compound  case  functional  remark  min. As-In bond distance [Å]  largest bonded As–In distance [Å]  arsenic–silicon bond distance to the adsorbate [Å]
pristine InAs (110) facet  surface As atom (bonded to 3 In, and to Si of the adsorbate; 0.4 Å below the adsorbate-free surface's top heavy atom) beside the adsorbed product of the step SiH3(NiPr2) → SiH3* + NiPr2*, coverage 0.64 per nm²  r²SCAN+rVV10  the product may have lower forms  2.63  2.81  2.34